{"formula": "α-In₂Se₃-type Ga₂Se₂Te QL, atomic order Se-Ga-Se-Ga-Te (bottom first)", "case": "coherent reversal at constant lattice from tetrahedral-bottom, octahedral-top, s = all-atom path length, polar form with tetrahedral site at bottom", "xc": "r2SCAN+rVV10", "remark": "not checked against measurements; the gap closes away from the polar form, so it's sensitive to the k-mesh", "relative energy at s = 2.52 Å [meV per 5-atom cell]": -7.9, "relative energy at s = 2.83 Å [meV per 5-atom cell]": 11.2, "relative energy at s = 3.24 Å [meV per 5-atom cell]": 30.3, "relative energy at s = 3.64 Å [meV per 5-atom cell]": 42.4, "relative energy at s = 4 Å [meV per 5-atom cell]": 39.8, "relative energy at s = 4.35 Å [meV per 5-atom cell]": 29.0}